{"compound": "Zr2InN", "space_group": "R-3m", "method": "DFT-r2SCAN", "electrons per atom (filled shells, Zr 4d)": 2.8, "band centre from the Fermi level (filled shells, Zr 4d) [eV]": -2.80, "electrons per atom (filled shells, In 5s)": 1.1, "band centre from the Fermi level (filled shells, In 5s) [eV]": -5.83, "electrons per atom (filled shells, In 5p)": 2.2, "band centre from the Fermi level (filled shells, In 5p) [eV]": -2.86}
{"compound": "HfZr2As2", "space_group": "P4/mbm", "method": "DFT-r2SCAN", "remark": "metallic, and in good metals electrons carry most of the heat", "bulk over shear modulus": 1.92, "longitudinal sound speed [km/s]": 5.12, "transverse sound speed [km/s]": 2.84, "mean sound speed [km/s]": 3.16, "Debye temperature [K]": 352, "minimum lattice thermal conductivity [W/(m K)]": 0.84}
{"compound": "Ba3CaCu", "space_group": "Pm-3m", "method": "DFT-r2SCAN", "formation energy [eV/atom]": 0.1}
{"compound": "Y8C3Te2", "space_group": "C2/m", "method": "DFT-r2SCAN", "theoretical band gap with spin-orbit coupling [eV]": 0.00}
{"compound": "chloronitrobenzene (C6H4O2NCl)", "space_group": "P-1", "method": "r2SCAN + SOC", "valence spin splitting [meV]": 0.00, "valence spin splitting coefficient α [eV Å]": 0.00, "conduction spin splitting [meV]": 0.00, "conduction spin splitting coefficient α [eV Å]": 0.00}
{"compound": "YTiAs", "space_group": "P4/nmm", "method": "DFT-r2SCAN", "unscreened plasma energy of free electrons [eV]": 3.31, "least unscreened plasma energy over polarisations [eV]": 2.07, "lowest plasmon [eV]": 16.95, "sunlight absorbed by an opaque piece [%]": 52, "daylight through a 10 nm film [%]": 35, "width of hyperbolic range [eV]": 0.00}
{"compound": "cobalt(II,III) sulfide (Co3S4)", "space_group": "C2/m", "method": "DFT-r2SCAN", "mean electron effective mass [m_e]": 1.40}
{"compound": "Sr2MgAl7", "space_group": "P-4m2", "method": "DFT-r2SCAN", "formation energy [eV/atom]": -0.2}